{"compound": "tetragonal LuSiGeNbO8", "space_group": "I-4m2", "system": "using the LaSiGeNbO8 cell parameters", "method": "GGA-PBE", "me* [m_e]": 2.50}
{"compound": "tetragonal LaSc2S4I", "space_group": "P4/mmm", "system": "using the LaSc2S4Br cell parameters", "method": "PET-MAD-S 1.6 (machine-learned potential)", "elastic stiffness c44 [GPa]": 0.57, "Poisson's ratio (Voigt–Reuss–Hill average)": 0.428}